Formula, Symmetry, Functional, Result
Sr₆AsS₄, Cmcm, r²SCAN+rVV10, nearest-neighbour bond length d(Sr–S) 2.94 Å; nearest-neighbour bond length d(Sr–As) 3.13 Å
C₅H₉FN₂O₃, P2₁2₁2₁, r²SCAN+rVV10, nearest-neighbour bond length d(H–N) 1.02 Å; nearest-neighbour bond length d(C–H) 1.09 Å; nearest-neighbour bond length d(C–O) 1.25 Å; nearest-neighbour bond length d(C–F) 1.41 Å
Ca₃NiIn₃Ge₂, P6̄2m, r2SCAN, nearest-neighbour bond length d(Ni–In) 2.79 Å; nearest-neighbour bond length d(In–Ge) 2.85 Å; nearest-neighbour bond length d(Ca–Ni) 3.03 Å
Bi₂S₃, C2/m, r²SCAN+rVV10, nearest-neighbour bond length d(Bi–S) 2.59 Å
Y₂Pd₃Si₂, C2/m, r2SCAN, nearest-neighbour bond length d(Pd–Si) 2.52 Å; nearest-neighbour bond length d(Y–Si) 2.92 Å
ordered Hf₀.₇₅Ti₀.₂₅V₂, Cm, r2SCAN, first-neighbor distance r(V–V) 2.42 Å; nearest-neighbour bond length d(Ti–V) 2.82 Å; nearest-neighbour bond length d(Hf–V) 2.93 Å
ScTi₂Ga₄, I4/mmm, r2SCAN, first-neighbor distance r(Ga–Ga) 2.60 Å; nearest-neighbour bond length d(Ti–Ga) 2.73 Å; nearest-neighbour bond length d(Sc–Ga) 2.79 Å
C₁₈H₃₄N₄NiO₁₄, P1̄, r²SCAN+rVV10, nearest-neighbour bond length d(H–O) 0.98 Å; nearest-neighbour bond length d(N–H) 1.03 Å; nearest-neighbour bond length d(H–C) 1.08 Å; nearest-neighbour bond length d(C–O) 1.26 Å; nearest-neighbour bond length d(N–C) 1.33 Å; first-neighbor distance r(C–C) 1.36 Å
TaPd₄In, C2/m, r2SCAN, first-neighbor distance r(Pd–Pd) 2.73 Å; nearest-neighbour bond length d(Ta–Pd) 2.73 Å; nearest-neighbour bond length d(Pd–In) 2.80 Å
BaNiIn₂, Cmcm, r2SCAN, nearest-neighbour bond length d(Ni–In) 2.67 Å; nearest-neighbour bond length d(Ba–Ni) 3.23 Å
Eu₂InNbO₆, P2₁/c, r2SCAN, nearest-neighbour bond length d(Nb–O) 2.01 Å; nearest-neighbour bond length d(In–O) 2.16 Å; nearest-neighbour bond length d(Eu–O) 2.45 Å
RbNaAuAs, P2₁/m, r²SCAN+rVV10, nearest-neighbour bond length d(Au–As) 2.51 Å; nearest-neighbour bond length d(Na–As) 3.08 Å; nearest-neighbour bond length d(Rb–As) 3.38 Å
Li₄Pu₃ZrS₈, R3̄m, r2SCAN, nearest-neighbour bond length d(Zr–S) 2.62 Å; nearest-neighbour bond length d(Li–S) 2.70 Å; nearest-neighbour bond length d(Pu–S) 2.77 Å
Cs2K2IrO6, C2/m, r2SCAN, nearest-neighbour bond length d(Ir–O) 1.87 Å; nearest-neighbour bond length d(K–O) 2.67 Å; nearest-neighbour bond length d(Cs–O) 2.87 Å
Sr₂Ir₄ZnGa₃, P4̄m2, r2SCAN, nearest-neighbour bond length d(Ir–Ga) 2.50 Å; nearest-neighbour bond length d(Ir–Zn) 2.52 Å; nearest-neighbour bond length d(Sr–Ga) 3.28 Å
Nb₂Ni₉Ga, P4/mmm, r2SCAN, nearest-neighbour bond length d(Nb–Ni) 2.52 Å; nearest-neighbour bond length d(Ni–Ga) 2.52 Å; first-neighbor distance r(Ni–Ni) 2.52 Å